Ga_As point defect close to the Al₂O₃/GaAs(001) interface, As-terminated on the GaAs side, 6.5 Å into the GaAs from interface 2, the lower As-terminated (001) face of GaAs against Al2O3, at a site bonded to 4 Ga by r²SCAN (remark: one site in one model; shallow levels aren't counted) → equilibrium charge state with EF = E_VBM of GaAs 0.00 e, q(EF = E_CBM), GaAs -2 e